Simulation summary

At the PBEsol level, the (100) surface of NaCuZrTe$_{3}$ (space group Pnma) (22.1 Å thick layer) shows an E$_{vac}$ − E$_{F}$ of 3.4 eV.